Computed values

| compound | space group | case | method | remark | result |
|---|---|---|---|---|---|
| As-on-Ga substitution close to the HfO₂/GaAs(110) heterointerface | - | d = 1.1 Å from interface 2 on the GaAs side, lower GaAs (110) face contacting HfO₂, 3×As + 1×O coordination | r²SCAN | one site in one model; a metastable level in HSE06; includes a wider rearrangement of the stack; the defect moves or rebonds away from this site; not converged with the cell's size; the same calculation in HSE06 missed its lab check | trap energy ET − EV for the -1/-2 transition, with respect to the GaAs valence band 0.40 eV |
| SiO₂(101) (α-cristobalite, 4.9 single silanols/nm²) | - | gain peak (mostly the O-H stretch of hydrogen-bonded OH bonded to Si; the lower in wavenumber of 2 such) in the infrared difference spectrum (after less before, reacting groups only, field normal to the surface, 20 cm-1 line width) of the step O-SiMe3* + Sn(NMe2)4 → O-Sn(NMe2)3* + SiMe3(NMe2) (earlier: SiMe3(NMe2) binds at O-H and loses NMe2 as HNMe2), 1.6 nm² supercell | r2SCAN+rVV10 | not checked against measurements; the product may have lower forms | ΔIIR gained per cell (equal-height single line) 690 km/mol |
| tetragonal lead titanate | - | Ni_Ti defect | HSE | this method missed its lab check on levels | zero-phonon transition energy for electron capture by the q = -1 defect 2.74 eV; E_rel (e⁻ capture at q = -1) 0.97 eV; average phonon energy for electron capture in charge state -1 54 meV; lower bound on the HR factor for electron capture at charge -1 17.9; classical electron capture barrier ΔEb (initial charge -1) 0.81 eV; emission peak energy for radiative electron capture in charge state -1 1.77 eV |
| dissociation of adsorbed MoO₂Br₂ into adsorbed MoOBr₂ and O on Al-precovered Mo(110) (14.3 Al atoms per nm²) | - | 1.12 nm² surface supercell | harmonic transition-state theory on optB88-vdW//rev-vdW-DF2 | the same calculation in rev-vdW-DF2 missed its lab check on clean surfaces' barriers; an adsorbed state may be short-lived; it may split as it lands; the barrier may be far too high, as the top wasn't joined to the reactant; no saddle, as the path falls straight to the products; may be too fast, as any rise to the separated fragments isn't counted | lg(k_fwd/s⁻¹) at 200 °C 9.0; lg(k_fwd/s⁻¹) at 300 °C 9.7; lg(k_fwd/s⁻¹) at 400 °C 10.1 |
| copper dialuminide | I4/mcm, no. 140 | randomly placed Ar atoms on Al sites, 9% of Al sites, equivalent to 6.2 per 100 total lattice sites | GGA-PBEsol | the lattice partly rebuilt itself on relaxing; a cell changed shape, which a film might not allow; not fully relaxed | minimum interatomic distance r_min for Ar-Ar pairs 2.68 Å; closest Ar···Cu contact 2.55 Å; closest Ar···Al contact 2.45 Å; minimum interatomic distance r_min for Cu-Cu pairs 2.33 Å; closest Cu···Al contact 2.31 Å; minimum interatomic distance r_min for Al-Al pairs 2.49 Å |
| indium gallium zinc oxide | R3m, no. 160 | Sr_Zn defect, ordered model, charge q = 0 | HSE | its small supercell probably lowers the symmetry | distance between Sr and its nearest O neighbour 2.24 Å; radial force constant of the shortest Sr–O pair 8.5 eV/Å²; d(Sr–O) for the 2nd–4th nearest O atoms 2.30 Å; k_stretch(Sr–O) for the 2nd–4th closest O atoms to Sr 6.9 eV/Å²; 5th shortest Sr–O interatomic distance 2.53 Å; bond-stretching force constant k between Sr and its 5th closest O atom 1.7 eV/Å² |
| hydroxylated wz-ZnO(101̄0) (surface densities in nm⁻²: terminal OH 3.0, bridging OH 3.0, H₂O 3.0) | - | band of the Zn-O stretch of OH2 bonded to Zn (mixed with the antisymmetric Zn-O stretch of OH bonded to three Zn; 4 modes per cell), 1.3 nm² supercell | rev-vdW-DF2 | - | average interatomic distance in the bonds that stretch 2.036 Å |
| β-Si3N4(0001) with 6.0 NH2 and 6.0 NH per nm² | - | etch step (*N)2(*NH)SiCl + HCl(g) → (*N)(*NH)SiCl2 + *NH (HCl breaking the Si-N back bond (to *N)), 1.50 nm² cell | RPBE//r2SCAN+rVV10 | r2SCAN+rVV10 missed its lab check on barriers; a higher saddle may lie on the way; the saddle covers only part of the step | E(TS) − E(separated reactants) 2.56 eV; reverse activation barrier measured from an intermediate state 0.19 eV |
| AbA CaC AbA BcB stacking configuration of 4-layer WS₂ | - | stacking sequence read from the bottom up, capital letters denote anions | rev-vdW-DF2 | not checked against measurements; this method probably binds layers somewhat too strongly | interlayer binding energy Eb per interface 22.50 meV/Å² |
| tungsten mononitride | Pm3̄m, no. 221 | Ir_W defect | PBEsol on r2SCAN geometries | not checked against measurements | heat of solution of iridium (references: bulk Ir and bulk W) 2.22 eV |
| corundum (alumina) | - | Hg_Al defect, spin-polarized, total moment 1 μB at charge state 0 and 0 μB at charge state -1 | DD-r2SCAN | from an extrapolated curve; such barriers missed their lab check, and real ones can be far lower | hole capture barrier Eb (classical, CCD, initial charge state q = -1) 0.50 eV |
| β-Ga2O3 | C2/m | Li on Ga's site next to interstitial H, charge 0, spin 1/2, on the Ga site with 4 O at a mean 1.84 Å, about C1 symmetry, nucleus: Ga with 6 O at 1.92 to 2.08 Å, 2.0 Å from the atom with the most spin | PBEsol on HSE06 geometries | the sign means little, as η is near 1 | e²qQ/h for ⁶⁹Ga 9.83 MHz |
| wurtzite aluminum nitride | P6₃mc, no. 186 | (Ca_Al + V_N) complex, charge -1, spin 1/2, about C1 symmetry, nucleus: N with 4 Al at 1.91 to 1.92 Å and 1 Ca at 2.95 Å, 1.92 Å from the atom with the most spin | r2SCAN on HSE06 geometries | in a test radical the isotropic part was over 25% off the all-electron value | isotropic hyperfine parameter A_iso of ¹⁴N 26.2 MHz; axial part b of the ¹⁴N hyperfine interaction (A∥ = a_iso + 2b) 2.13 MHz |
| amorphous phase of In-Ga-Zn-O with 2:1:3 cation stoichiometry | - | Zn atom (with a share of the trapped electrons; neighbours O at 2.01, 2.04 and 2.14 Å; nearest metal In at 2.67 Å; 4.14 Å from the defect) at an O vacancy holding one H (charge -1; as H on metal; the missing O was bonded to 3 In; nearest metals In at 2.1 Å, In at 2.6 Å, In at 2.6 Å, Ga at 2.6 Å and Ga at 3.1 Å) | LAK on r2SCAN geometries | such values missed their lab check; a learned potential made the glass; the structure isn't a minimum in HSE06; it may ionize in a larger cell; metals trap two of the electrons, and in HSE06 such forms are almost never as stable as charge +1; the sign means little, as η is near 1 | ⁶⁷Zn quadrupole coupling C_Q (eQV_zz/h) 13.0 MHz; asymmetry parameter η of the electric field gradient tensor 0.97 |
| cleavage of the Si–N bond of the silicon nitride cluster model SiF₃-N(SiH₃)₂ by HF in aqueous solution | - | no additional explicit H2O molecules, 1 mol/L etchant, associative route | ωB97M-V/SMD//B3LYP-D4 | this method missed its lab check; ωB97M-V's Si-N barriers are far below those from measured etch rates | Gibbs free energy barrier at 25 °C (largest rise from the reactants or any preceding minimum) 96.1 kJ mol⁻¹; log10(k_Eyring/s⁻¹) per bond at 25 °C with 1 mol/L etchant -4.1; common logarithm of the per-bond second-order rate constant k2 in L mol⁻¹ s⁻¹ (Eyring theory, 25 °C, infinite dilution) -4.1 |
| Si(OH)₂F-OSi(OH)₃ (SiO₂ cluster model) + H2O at TS1 of aqueous Si-O bond cleavage | - | 2 further explicit waters, in pure water, associative path; at this point: Si-O forms | ωB97M-V/SMD//B3LYP-D4 | - | Si-O Wiberg bond order (bond to the leaving group) 0.70; partial charge on the central Si from IAO population analysis 1.96 e; IAO charge on the leaving O -1.03 e; Wiberg bond order (WBO) of the forming silicon–oxygen bond 0.22 |
| amorphous In-Ga mixed oxide with a molar In-to-Ga ratio of 2:1 | - | Ga atom (bonded to 5 O; 3.38 Å from the defect) at an O vacancy holding one H (charge +1; as H on metal; the missing O was bonded to 2 In and 2 Ga; nearest metals Ga at 1.8 Å, Ga at 2.6 Å, In at 2.7 Å, Ga at 3.5 Å and Ga at 3.5 Å) | r²SCAN | such values missed their lab check; a learned potential made the glass; includes a lasting rearrangement of the glass | ⁷¹Ga C_Q -15.3 MHz; asymmetry parameter η of the electric field gradient tensor 0.82 |
| amorphous In-Ga-Zn oxide (In:Ga:Zn = 10:1:1) | - | O atom (bonded to 4 In; 3.84 Å from the defect) at an O vacancy (charge +2; the missing O was bonded to 4 In; nearest metals In at 2.0 Å, In at 2.2 Å, In at 2.3 Å, In at 2.3 Å and Ga at 3.4 Å) | r²SCAN | such values missed their lab check; a learned potential made the glass | ¹⁷O quadrupolar coupling constant C_Q 3.17 MHz; asymmetry parameter η of the electric field gradient tensor 0.47 |
| hydroxylated monoclinic HfO₂(1̄11) surface with terminal and bridging OH densities of 2.3 and 2.3 nm⁻², respectively | - | reaction O-H* + FeCp2 → O-Fe(C5H5)* + CpH (first ligand exchange), surface cell area 1.31 nm² | rev-vdW-DF2//r2SCAN+rVV10 | not checked against measurements; the path was followed in a higher electronic state | E_rxn with the gaseous product still adsorbed, relative to the separated reactants 1.23 eV; desorption energy E_des (gaseous product) 0.49 eV |
| subsurface Cl_i at the Al-terminated γ-TiAl(110) surface | - | indices of the four-atom cell, 1.5 Cl atoms/nm², most stable site up to 2.15 Å deep | RPBE on rescaled rev-vdW-DF2 geometries | the same calculation in rev-vdW-DF2 missed its lab check on pure metals; metastable, as a structure with a displaced host atom lies lower | solution energy E_sol of Cl relative to HCl(g) − ½ H₂(g) (E_sol < 0 exothermic) 3.08 eV; ΔE relative to on-surface Cl 4.13 eV |
| amorphous Ga-Zn mixed oxide with a molar Ga-to-Zn ratio of 1:1 | - | O atom (bonded to 2 Ga and 1 Zn; 2.91 Å from the defect) at interstitial H (charge -1; as H on metal; nearest metals Zn at 1.7 Å, Zn at 1.7 Å, Zn at 3.2 Å, Ga at 3.3 Å and Ga at 3.3 Å) | r²SCAN | not checked against measurements; a learned potential made the glass; usually not the lowest form at this charge; without the cell's charged background, about 0.2 eV higher per unit of positive charge; with the core hole its sign may differ | O 1s binding energy shift in the initial-state approximation, relative to the O mean in the pristine film 0.23 eV; initial-state oxygen 1s core-electron binding energy minus that of the same atom without the defect 0.00 eV |
| Ru(0001) surface with a monolayer of hydrogen adsorbed at fcc hollow sites | - | C atom (in a molecule with no bond to the surface; bonded to 3 H and O; 7.3 Å above the adsorbate-free surface's top heavy atom) of intact adsorbed Hf(OMe)4, surface concentration Γ = 0.99 nm⁻² | r2SCAN ΔSCF on r2SCAN+rVV10 geometries | not checked against measurements; the hole is probably overscreened in this small cell; a charge-transfer final state, so the main line may lie higher | core-level C 1s binding-energy shift (relative to C bonded to 3 H and O in gaseous Hf(OMe)4, after adding the adsorbate-free surface's work function) 0.57 eV; final-state (screening) part of the C 1s shift (relative to C bonded to 3 H and O in gaseous Hf(OMe)4, after adding the adsorbate-free surface's work function) -0.43 eV |
| palladium silicide | P6̄2m, no. 189 | Ir diffusion via vacancies, substitutional on the Pd site, paired with V_Pd | r²SCAN | - | Bader atomic charge of iridium in the transition-state configuration -1.18 e; μ(Ir) at the transition state 0 μ_B; saddle-point relaxation volume -2.5 Å3; shortest Ir-Si interatomic distance at the saddle point 2.29 Å; shortest Ir-Pd interatomic distance at the saddle point 2.78 Å |
| GaP (F-43m) with Be on 1.56% of the Ga sites (3.9×10²⁰ cm⁻³) | - | periodic array of neutral dopants, at the undoped r2SCAN lattice, no spin-orbit coupling | LAK on r2SCAN geometries | the same calculation in HSE06 missed its lab check | theoretical bandgap shift of the undoped host with the same number of holes and a uniform compensating background 0.011 eV; hole optical effective mass (undoped host, same hole concentration, jellium background) 0.474 m_e; unscreened ħω_p (undoped host, same hole concentration in jellium) 1.06 eV |